First-principles data

L21 MnCo2Si, Ge-on-Si substitution (GeSi), site fraction 1/8 by DFT-PBEsol => a-axis lattice constant 5.571 angstrom, ⟨dNN⟩ (dopant site, 8-fold coordination) 2.441 angstrom, relative change in volume per atom 0.640 %
GeSi5 in C2/m by DFT-PBEsol => a-axis lattice constant 14.36 angstrom, cell parameter along the b axis 3.852 angstrom, c lattice constant 9.216 angstrom
w-boron nitride, Al-on-B substitution (AlB), site fraction 1/24 by DFT-PBE => a-axis lattice constant 2.580 angstrom, c lattice constant 4.258 angstrom, ⟨dNN⟩ (dopant site, 4-fold coordination) 1.781 angstrom, relative change in volume per atom 2.993 %
HfPtSSe3 in P3m1 by PBE+D3(BJ) => a-axis lattice constant 3.690 angstrom, c lattice constant 11.19 angstrom
ordered Mg0.5Hg0.5Se0.5Te0.5 in R3m, Tl-on-Hg substitution (TlHg), 25% Tl substitution by DFT-PBEsol => a-axis lattice constant 4.430 angstrom, c lattice constant 21.91 angstrom, ⟨dNN⟩ (dopant site, 4-fold coordination) 2.908 angstrom, relative change in volume per atom 2.083 %
zirconium chromium aluminum carbide ZrCr3Al2C2 in P3m1 by DFT-PBEsol => a-axis lattice constant 2.932 angstrom, c lattice constant 13.09 angstrom
IrPd2NiGe2 in P4/nmm, In substituting for Pd (9-fold site), 25% In by DFT-PBEsol => a-axis lattice constant 3.937 angstrom, c lattice constant 11.60 angstrom, mean nearest-neighbor distance dNN of the dopant site 2.660 angstrom, relative change in volume per atom 4.128 %
ordered LiBr0.75Cl0.25 in P1 by DFT-PBE => a-axis lattice constant 9.427 angstrom, cell parameter along the b axis 9.427 angstrom, c lattice constant 9.427 angstrom